| formula | case | method | remark | thermochemical threshold energy at 0 K [eV] |
|---|---|---|---|---|
| polar dissociation of an isolated MnOBr<sub>2</sub> molecule to MnBr<sub>2</sub>⁺ and O⁻ by electron impact | - | PBE0-D3(BJ)//ωB97X-D3(BJ) | not checked against measurements | 11.07 |
| the gas-phase ion-pair formation e⁻ + CrI3 → CrI2⁺ (rearranged) + I⁻ + e⁻ | - | r2SCAN-D4//ωB97X-D3(BJ) | not checked against measurements | 7.80 |
| reaction C<sub>2</sub>F<sub>5</sub>CH=CH<sub>2</sub>(g) + e⁻ → CF<sub>3</sub>CF<sub>2</sub>CHCH⁻(g) + H(g) | parent molecule: 3,3,4,4,4-pentafluoro-1-butene | PBE0-D3(BJ)//ωB97X-D3(BJ) | not checked against measurements | 3.04 |
| e + AsF → As+ + F- + e (ion-pair production, gas phase) | - | PBE0-D3(BJ)//ωB97X-D3(BJ) | not checked against measurements; an atom's spin-orbit lowering may be too small | 10.76 |
| gas-phase dissociative electron attachment e⁻ + Ti(NMe2)(OH)3 → Ti(NMe2)(OH)2⁻ + OH | - | ωB97M-V//ωB97X-D3(BJ) | not checked against measurements; a ground state's spin is unsure | 4.39 |
| the gas-phase dissociative ionization e⁻ + SbCl2(NMe2) → SbCl2 + NMe2⁺ + 2 e⁻ | - | ωB97M-V//ωB97X-D3(BJ) | not checked against measurements; a ground state's spin is unsure; the ion is taken intact, though it has a lower isomer | 11.19 |
| the gas-phase dissociative electron attachment e⁻ + SnMe2(OH)2 → SnMe(OH)2⁻ + CH3 | - | r2SCAN-D4//ωB97X-D3(BJ) | not checked against measurements | 0.42 |
| gas-phase ion-pair formation e⁻ + SbH2(vinyl) → SbH2⁻ + C2H3⁺ + e⁻ | - | r2SCAN-D4//ωB97X-D3(BJ) | not checked against measurements | 9.98 |
| the gas-phase dissociative electron attachment e⁻ + CHFI2 → CFI2⁻ + H | - | r2SCAN-D4//ωB97X-D3(BJ) | not checked against measurements | 1.29 |
| dissociative electron attachment to gas-phase BS yielding S⁻ and B | - | CCSD(T)//ωB97X-D3(BJ) | not checked against measurements | 3.61 |
| gas-phase dissociative ionization e⁻ + Rh(allyl)(CO)3 → Rh(allyl)(CO)2⁺ + CO + 2 e⁻ | - | r2SCAN-D4//ωB97X-D3(BJ) | not checked against measurements | 8.69 |
| the gas-phase dissociative ionization e⁻ + P(SH)2 → P(SH)⁺ + SH + 2 e⁻ | - | PBE0-D3(BJ)//ωB97X-D3(BJ) | not checked against measurements | 11.16 |